{"formula": "amorphous C90N5Si5 at 3.523 g/cm³", "xc": "r2SCAN with HSE06's shift", "remark": "a learned potential made the glass; this method failed a lab check: refractive index", "index of refraction (n) for 633 nm light": 2.560}
{"formula": "Si0.05B0.51C0.29N0.15 glass (density 2.797 g/cm³)", "xc": "r2SCAN with HSE06's shift", "remark": "a learned potential made the glass; this method failed a lab check: refractive index", "index of refraction (n) for 633 nm light": 2.778}
{"formula": "amorphous Si62N38 at 2.305 g/cm³", "xc": "r2SCAN with HSE06's shift", "remark": "a learned potential made the glass; this method failed a lab check: refractive index", "index of refraction (n) for 633 nm light": 3.051}
{"formula": "ZnO-MgO-GeO2 glass (15 mol% MgO and 11 mol% GeO2, balance ZnO)", "xc": "r2SCAN with HSE06's shift", "remark": "a learned potential made the glass", "index of refraction (n) for 633 nm light": 1.938}
{"formula": "Ga0.57Zn0.34In0.09O1.33 glass", "xc": "r2SCAN with HSE06's shift", "remark": "a learned potential made the glass", "index of refraction (n) for 633 nm light": 1.955}
{"formula": "Si0.67La0.19Al0.14OxNy glass (N/(N+O) = 0.6)", "xc": "r2SCAN with HSE06's shift", "remark": "a learned potential made the glass", "index of refraction (n) for 633 nm light": 1.981}
{"formula": "H0.45C0.35Si0.2 glass (density 2.298 g/cm³)", "xc": "r2SCAN with HSE06's shift", "remark": "a learned potential made the glass; this method failed a lab check: refractive index", "index of refraction (n) for 633 nm light": 2.231}
{"formula": "ZnO-SiO2-SnO2 glass (19 mol% SiO2 and 10 mol% SnO2, balance ZnO)", "xc": "r2SCAN with HSE06's shift", "remark": "a learned potential made the glass", "index of refraction (n) for 633 nm light": 1.880}
{"formula": "H0.46B0.35N0.14Si0.05 glass (density 1.932 g/cm³)", "xc": "r2SCAN with HSE06's shift", "remark": "a learned potential made the glass; this method failed a lab check: refractive index", "index of refraction (n) for 633 nm light": 2.281}
{"formula": "amorphous Zn72Ga21Si7 oxide", "xc": "r2SCAN with HSE06's shift", "remark": "a learned potential made the glass", "index of refraction (n) for 633 nm light": 1.926}
{"formula": "amorphous Ga60Sn31In9 oxide", "xc": "r2SCAN with HSE06's shift", "remark": "a learned potential made the glass", "index of refraction (n) for 633 nm light": 1.977}
{"formula": "N50O7Si43 glass (density 3.077 g/cm³)", "xc": "r2SCAN with HSE06's shift", "remark": "a learned potential made the glass; this method failed a lab check: refractive index", "index of refraction (n) for 633 nm light": 2.117}
{"formula": "amorphous Zn63W20Ga17 oxide", "xc": "r2SCAN with HSE06's shift", "remark": "a learned potential made the glass", "index of refraction (n) for 633 nm light": 1.969}
{"formula": "amorphous C46Si35B11N8 at 2.866 g/cm³", "xc": "r2SCAN with HSE06's shift", "remark": "a learned potential made the glass; this method failed a lab check: refractive index", "index of refraction (n) for 633 nm light": 2.938}